Calculated properties

## orthorhombic YTaO₄ (yttrium tantalate) in Cmc2₁, spin-unpolarized
r²SCAN results
bulk elastic modulus: 119 GPa

## orthorhombic In₂Co in Fddd
GGA-PBE results
bulk elastic modulus: 83 GPa